formula	case	functional	remark	result
amorphous InGaZnO4 with a low mass density of 5.24 g cm⁻³	O atom (bonded to 2 In, 1 Ga and 1 Zn; 2.68 Å from the defect) at an O vacancy (charge 0; the missing O was bonded to 2 In and 2 Zn; nearest metals In at 1.7 Å, Zn at 1.9 Å, In at 2.1 Å, Zn at 2.1 Å and Ga at 3.4 Å)	LAK on r²SCAN geometries	such values missed their lab check; a learned potential made the glass	¹⁷O quadrupolar coupling constant C_Q 2.13 MHz
SiMe4 adsorbed on bare α-quartz SiO2(0001), closed by siloxane bridges	coverage 0.70 per nm², intact	r²SCAN+rVV10	-	deformation energy of the surface 0.00 eV; adsorbate preparation energy 0.01 eV; interaction energy (E_int) of the distorted fragments, adsorbate and surface -0.30 eV; change in nonlocal dispersion energy on adsorption -0.24 eV